Computed values

At the the RPA on the bulk modulus (on r2SCAN's orbitals) level, fluorite-type CoSi2 (Fm-3m) shows a RPA bulk modulus of 184 GPa. As measured, CoSi2 (Fm-3m) has a bulk modulus of 158 GPa (298 K, 660 A film on Si(100), from fitted C11 and C12, Brillouin scattering).